Calculations on the recoil ejection of O from the surface of rearranged form of fluorinated wurtzite ZnO(10-10), with F (O recoil at polar 50° from the outward normal, random open azimuth, O 1.73 Å below the topmost atom with 3 bonds to surface Zn atoms, 1.34 nm² slab cell, 0 K) with r2SCAN meta-GGA yield a mean length of its O-Zn bonds to the surface before the kick of 1.89 Å, an atoms-in-molecules (AIM) charge on the kicked O before the impulse of -1.20 e and an average Bader charge on the bonded Zn neighbours prior to recoil of 1.35 e.